orthorhombic beryllium zinc selenide BeZnSe2 in #26, neutral selenium vacancy (site 2 of 2), 32-site supercell, all Δμ = 0 relative to the elemental phases | PET-MAD-S 1.6+D3(BJ) (machine-learned potential) | defect formation energy: 3.90 eV
rhombohedral La3Ag2Al7 intermetallic in #166, neutral aluminum antisite on the silver site, 48-site supercell, all Δμ = 0 relative to the elemental phases | PBEsol | defect formation energy: 0.34 eV
manganese tetraboride (MnB4), (010) thin film, approx. thickness 11 Å, C instead of the outermost B | r2SCAN (remark: doubtful) | DOS within ~0.2 eV of EF: 0.213 states/eV per atom
monoclinic yttrium scandium aluminum nitride YSc4AlN6 in #6, hafnium on the scandium site (site 4 of 4), substituted fraction x = 1/16 | optB88-vdW (remark: doubtful: the cells may differ in a second way, such as a distortion that only some of them made, so their differences needn't come from the stated change) | calculated max. energy gap near EF: 0.353 eV
Ir2Co4Pt in Imm2, (100) surface, 3.9 Å film | LDA | net spin moment: 1.03 μ_B/atom
monoclinic titanium platinum palladium silicide TiPt4Pd3Si8 in #6, ruthenium on the platinum site (site 3 of 4), substituted fraction x = 1/8 | TM | DOS within ~0.4 eV of EF: 0.386 states/eV per atom
tetragonal Sc3Pd2Zn intermetallic in #123 | PBEsol | wavenumber of the lowest-lying optical phonon at the Brillouin zone centre (negative if imaginary): 87.15 cm-1
niobium(IV) sulfide (NbS2), phosphorus on the sulfur site in a sheet, substituted fraction x = 1/24 | LDA (remark: doubtful) | vacuum work function: 5.52 eV
cubic Ag12InAu3 intermetallic in #229 | SCAN+rVV10 (remark: doubtful: it includes the strain energy of another functional's geometry) | ΔEf: -0.06 eV/atom
orthorhombic Ge3 N2 Sc8 Sn1 in #38 | r2SCAN | ΔEf: -1.21 eV/atom
matlockite-type BaFI, (100) surface plane, t_film = 9.2 Å | AM05 | electron affinity χ: 0.66 eV
hexagonal dilithium peroxide (LiO) in #187, (11-20) surface plane, t_film = 9.3 Å | PBEsol | electron affinity χ: 2.47 eV
cubic SrCa3Pt intermetallic in #221, silver on the platinum site, 12.5% Ag-doped | PBEsol | DOS within ~0.4 eV of EF: 0.688 states/eV per atom
trigonal B2 C8 Hg1 N8 in #164, 2D slab, thickness 1 layer | LDA | electron affinity χ: 4.95 eV
orthorhombic Ag3 Nb1 S2 Se2 in #35, tin on the niobium site, substituted fraction x = 1/4 | PBEsol | calculated max. energy gap near EF: 1.450 eV | calculated occupied-unoccupied gap: 0.000 eV
monoclinic Cd2 Hg2 S1 Te3 in #8 | r²SCAN+D4 | ΔEf: -0.37 eV/atom